Calculated properties

Crystal; Symmetry; Case; Functional; Remark; Result
AgCu2Al2; No. 160; -; EAM (force field); -; bulk modulus 113 GPa
Li3NbS4; No. 215; -; BLYP; -; formation energy -1.39 eV per atom
PbZrO3; No. 99; -; GGA-PBEsol; doubtful: it includes the strain energy of another functional's geometry; formation energy -2.56 eV per atom
Ti4CN3; No. 65; under biaxial strain of +2% in the (001) plane; GFN1-xTB (tight binding); -; "energy relative to the unstrained cell 10.33 meV/atom; mean in-plane stress, positive in tension 8.061 GPa"
Pt2CuAl; No. 123; +3% uniaxial deformation along [110], cell otherwise fixed; GGA-PBE; -; "density of states within about 0.2 eV of the Fermi level 0.196 states/eV per atom; mean Fermi velocity 5.661 10⁵ m/s; energy relative to the unstrained cell 11.41 meV/atom; uniaxial stress, positive in tension 8.517 GPa"
Ca2PH; No. 156; -; GGA-PBEsol; -; "density 1.948 g/cm³; mean distance to the nearest neighbour 2.512 Å; lattice constant a 4.169 Å; lattice constant c 6.350 Å; mean distance from the Ca site to its first shell of neighbours 2.704 Å"
Sr2AuGaO4; No. 123; -; SevenNet-0 (machine-learned potential); -; lowest optical phonon at the zone centre (negative if imaginary) -61.72 cm⁻¹
CuAu-ordered Ga2SbAs; P-4m2; at 4 GPa; GGA-PBE; -; volume 25.1 Å³ per atom
NbRuMo2; No. 225; -; PET-OMat-S (machine-learned potential); -; bulk modulus 223 GPa
HgMgSeTe; No. 25; at the lattice parameters of HgCdSeTe; PET-OMAD-S (machine-learned potential); without LO-TO splitting; highest zone-center phonon frequency 253 cm⁻¹
TaS2; -; free-standing 2D crystal; PW91; -; lowest optical phonon at the zone centre (negative if imaginary) 217.6 cm⁻¹
MoW3S2Se6; -; sheet, -1% biaxial strain in its plane; GFN1-xTB (tight binding); -; mean electron effective mass 0.84 electron masses